Computed values

- NbWTi2O8 [Cmm2], neutral Ti vacancy (site 1 of 2), 24-atom cell: PBEsol DOS within ~0.4 eV of E_F 0.285 states/eV per atom
- Hf-Au-Cu-Al compound Hf3Au2CuAl3 [P31m, #157], neutral gold-on-aluminum antisite, 27-atom cell: HSE06 DOS within ~0.4 eV of E_F 0.259 states/eV per atom
- AsGaIn3P3 [Amm2, #38], zinc substitutional on gallium, 1 in 4: r2SCAN substitution energy 0.9 eV
- La6P5S [C2/m, #12]: PBEsol Debye temperature from elastic constants 330.1 K